According to transition-state theory on rev-vdW-DF2//r2SCAN+rVV10 (no better than guessing on published processes), the initial uptake of tricarbonyl(trimethylenemethane)ruthenium after the inhibitor bis(dimethylamino)dimethylsilane (100 Pa; a layer with a one-molecule gap in each cell wherever it stays, which leaves SiOCH with none) on bare Ru(0001) surface versus a methylated amorphous SiO₂ surface used to model SiOCH, with 2.8 Si-CH₃ and 1.4 OH per nm² (precursor at 10 Pa) (remark: this method missed its lab check on sticking probabilities; first steps on ideal surfaces, not a film's selectivity; one patch of a glass that a learned potential made; the limits are for a further step that takes 1 s or no time; the slab may have a lower form; this approach missed its lab check on selectivity; uptake on Ru(0001) may be too high; uptake on SiOCH may be too low) has a lower limit of log10 of the uptake rate on Ru(0001) over that on SiOCH (250 °C) of 9.9, a lower limit of log10 of the uptake rate on Ru(0001) over that on SiOCH (350 °C) of 9.0, a upper limit of log10 of the uptake rate on Ru(0001) over that on SiOCH (250 °C) of 12.3 and a upper limit of log10 of the uptake rate on Ru(0001) over that on SiOCH (350 °C) of 13.1.